{"formula": "fluorinated anatase TiO2(001) slab, terminal F density 4.7 nm⁻²", "case": "etch step HF(g) → F (on 1 Ti) + H (on 1 O), with the surface's Ti-F formed (HF splitting its H-F bond, starting over Ti and O), cell area 1.28 nm²", "xc": "RPBE//r2SCAN+rVV10", "remark": "not checked against measurements", "adsorption energy E_ads prior to reaction, with negative values for exothermic adsorption [eV]": 0.09, "reaction energy from the separated reactants to the product [eV]": -0.07}
{"formula": "α-AlF3(01-12) at its sixfold site", "case": "ligand transfer F* + Sn(acac)2 → acac* + SnF(acac), which hands acac to a top Al atom (originally bonded to 6 F), 1.92 nm² cell", "xc": "RPBE//r2SCAN+rVV10", "remark": "not checked against measurements", "adsorption energy E_ads prior to reaction, with negative values for exothermic adsorption [eV]": -0.11, "final-state energy before desorption, relative to the separated reactants [eV]": -1.62, "energy change of reaction at infinite separation of reactants and products, using the lowest-energy form of the surface found [eV]": -0.81}
{"formula": "(110) surface of ZnF2 with one extra ZnF2 unit", "case": "ligand transfer F* + SiCl2(CH3)2 → Cl* + SiFCl(CH3)2, which hands Cl to the added Zn atom (originally bonded to 5 F), cell area 1.65 nm²", "xc": "rev-vdW-DF2//r2SCAN+rVV10", "remark": "not checked against measurements", "adsorption energy E_ads prior to reaction, with negative values for exothermic adsorption [eV]": -0.94, "final-state energy before desorption, relative to the separated reactants [eV]": -1.66, "energy change of reaction at infinite separation of reactants and products, using the lowest-energy form of the surface found [eV]": -0.86}
{"formula": "otherwise H-covered 4H-SiC(11-20)", "case": "reaction SiH2(g) + CH3* → CH2(SiH3)* (insertion in a surface bond) at a surface Si atom, a neighbouring C bears H, 1.07 nm² cell", "xc": "HSE06-D3(BJ)//r2SCAN+rVV10 with a ωB97M-V cluster correction", "remark": "not checked against measurements", "binding energy of the reactant to the surface (negative if bound) [eV]": -0.41, "reaction energy relative to the separated reactants [eV]": -2.59}
{"formula": "β-Si3N4(0001) terminated with 6.0 NH2 and 6.0 NH groups per nm²", "case": "reaction N-Zr(C5H5)(NMe2)2* + N2H4 → N-Zr(C5H5)(NMe2)(NHNH2)* + HNMe2 (co-reactant's ligand exchange; following N-H* + ZrCp(NMe2)3 → N-Zr(C5H5)(NMe2)2* + HNMe2; the grafted Zr is bonded to one NH of the surface), simulation cell of area 1.50 nm²", "xc": "rev-vdW-DF2//r2SCAN+rVV10", "remark": "not checked against measurements", "binding energy of the reactant to the surface (negative if bound) [eV]": -0.47, "E(separated products) − E(separated reactants) [eV]": 0.01, "reaction energy ΔE at the best site sampled, with reactants and products at infinite separation [eV]": -0.48, "reaction energy ΔE from non-interacting reactants to adsorbed products, desorption not included [eV]": -0.06, "desorption energy E_des of the gaseous product [eV]": 0.07}
{"formula": "hydroxylated α-Al2O3(0001), with 15.3 bridging OH per nm²", "case": "reaction O-H* + P(NMe2)3 → O-P(NMe2)2* + HNMe2 (first ligand exchange), 1.37 nm² cell", "xc": "HSE06-D3(BJ)//r2SCAN+rVV10", "remark": "not checked against measurements", "binding energy of the reactant to the surface (negative if bound) [eV]": -0.97, "E(separated products) − E(separated reactants) [eV]": -0.63, "reaction energy ΔE from non-interacting reactants to adsorbed products, desorption not included [eV]": -1.19, "desorption energy E_des of the gaseous product [eV]": 0.56}
{"formula": "alpha-cristobalite SiO2 (101) surface, single silanol coverage 4.9 /nm²", "case": "reaction O-Mn(iPr-amd)* + H2 → O-MnH* + HiPr-amd (co-reactant's ligand exchange; following O-H* + Mn(iPr-amd)2 → O-Mn(iPr-amd)* + HiPr-amd; the grafted Mn is bonded to one O and one OH of the surface; iPr-amd = N,N'-diisopropylacetamidinato), surface supercell of 1.63 nm²", "xc": "RPBE//r2SCAN+rVV10", "remark": "not checked against measurements", "E_ads of the unreacted molecule (negative = bound) [eV]": 0.04, "energy of reaction between isolated reactants and isolated products [eV]": 0.55, "product-complex energy relative to the separated reactants (products adsorbed, not yet desorbed) [eV]": 0.15, "E_des of the gaseous product [eV]": 0.40}
{"formula": "clean InSb (110) facet", "case": "reaction Zn(CH3)2(g) → ZnCH3* + CH3* (dissociative adsorption; ZnCH3 goes to the Sb atom and CH3 to the In atom) at two bonded surface atoms (bare In and bare Sb), surface supercell of 1.80 nm²", "xc": "r2SCAN+rVV10", "remark": "not checked against measurements", "E_ads of the unreacted molecule (negative = bound) [eV]": -0.74, "reaction energy relative to the separated reactants [eV]": -0.87}
{"formula": "pristine β-Ga2O3(010)", "case": "etch step *Ga + *OH + HBr(g) → *Ga-Br + H2O(g) (HBr turning OH into H2O; once the site has reacted with 1 HBr), in-plane cell area of 1.37 nm²", "xc": "r2SCAN+rVV10", "remark": "not checked against measurements; the surface is metastable, as it has a lower form", "adsorption energy ΔE_ads of the unreacted species (more negative = more strongly bound) [eV]": -0.70, "E(separated products) − E(separated reactants) [eV]": -0.09, "adsorbed product complex energy with respect to the isolated reactants [eV]": -1.47}
{"formula": "H-covered Ge(111) with one adatom bound to each topmost Ge", "case": "etch step (*Ge)GeH2Cl + HCl(g) → *GeH + GeH2Cl2(g) (HCl breaking the last Ge-Ge back bond), in-plane cell area of 1.25 nm²", "xc": "rev-vdW-DF2//r2SCAN+rVV10", "remark": "not checked against measurements", "adsorption energy ΔE_ads of the unreacted species (more negative = more strongly bound) [eV]": -0.25, "E(separated products) − E(separated reactants) [eV]": 0.03, "adsorbed product complex energy with respect to the isolated reactants [eV]": -0.21, "desorption energy of the gas-phase product [eV]": 0.25}
{"formula": "Si(111), with one H on each top Si atom", "case": "etch step (*Si)3Si(OCH3) + HF(g) → (*Si)2SiF(OCH3) + *SiH (HF breaking the Si-Si back bond), 1.15 nm² cell", "xc": "r2SCAN+rVV10", "remark": "not checked against measurements", "adsorption energy ΔE_ads of the unreacted species (more negative = more strongly bound) [eV]": -0.46, "reaction energy from separated reactants to product [eV]": -0.58}
{"formula": "θ-TaN(0001) capped by a complete NH layer in place of the next N plane", "case": "reaction N-Ta(NMe2)4* + H → N-Ta(NMe2)3(NMeCH2)* + H2 (hydrogen abstraction by a radical; following N-H* + Ta(NMe2)5 → N-Ta(NMe2)4* + HNMe2; the grafted Ta is bonded to one N of the surface), surface supercell of 0.89 nm²", "xc": "r2SCAN+rVV10", "remark": "not checked against measurements; its electronic state is in doubt", "E_ads of the unreacted molecule (negative = bound) [eV]": -0.13, "energy of reaction between isolated reactants and isolated products [eV]": -0.84, "product-complex energy relative to the separated reactants (products adsorbed, not yet desorbed) [eV]": -0.90, "E_des of the gaseous product [eV]": 0.06}
{"formula": "bare amorphous HfO2", "case": "ligand transfer O* + CF4 → O-CF3* + F*, which hands F to a top Hf atom (originally bonded to 5 O), 1.19 nm² cell", "xc": "rev-vdW-DF2//r2SCAN+rVV10", "remark": "not checked against measurements; one patch of a glass that a learned potential made", "adsorption energy E_ads prior to reaction, with negative values for exothermic adsorption [eV]": -0.30, "reaction energy from the separated reactants to the product [eV]": -1.86, "reaction energy relative to the separated reactants, at the most favorable site found [eV]": -2.66}
{"formula": "Si0.5Ge0.5(100) with mixed Si-OH/Ge-H dimer termination, on alternate sides of the row", "case": "etch step (*GeH)(*Si)2Si(OH) + HCl(g) → (*GeH)(*Si)SiCl(OH) + *SiH (HCl breaking the Si-Si back bond), initial-state d(Si–O) = 1.66 Å, d(Si–Si) = 2.35, 2.37 Å, d(Si–Ge) = 2.47 Å, 1.22 nm² surface cell", "xc": "ωB97M-V//r2SCAN+rVV10 with a CCSD(T) cluster correction", "remark": "not checked against measurements; one random arrangement of the alloy", "adsorption energy E_ads prior to reaction, with negative values for exothermic adsorption [eV]": -0.41, "reaction energy from the separated reactants to the product [eV]": -0.61}
{"formula": "3/4-ML F-covered AlN(0001) (ML = one F per top Al)", "case": "ligand transfer F* + Hacac → acac* + HF, which hands acac to a top Al atom (originally bonded to 3 N and 3 F), cell area 1.33 nm²", "xc": "r2SCAN+rVV10", "remark": "not checked against measurements; the polar slab has an unscreened field", "adsorption energy E_ads prior to reaction, with negative values for exothermic adsorption [eV]": -3.83, "final-state energy before desorption, relative to the separated reactants [eV]": -3.73, "energy change of reaction at infinite separation of reactants and products, using the lowest-energy form of the surface found [eV]": -2.20}
{"formula": "fluorinated wurtzite ZnO(10-10), with 11.9 F per nm²", "case": "ligand transfer F* + PCl3 → Cl* + PFCl2, which hands Cl to a top Zn atom (originally bonded to 4 F and 1 O), 1.34 nm² cell", "xc": "HSE06-D3(BJ)//r2SCAN+rVV10", "remark": "not checked against measurements; the surface is metastable, as it has a lower form", "adsorption energy E_ads prior to reaction, with negative values for exothermic adsorption [eV]": -0.61, "final-state energy before desorption, relative to the separated reactants [eV]": -0.62, "energy change of reaction at infinite separation of reactants and products, using the lowest-energy form of the surface found [eV]": -0.92}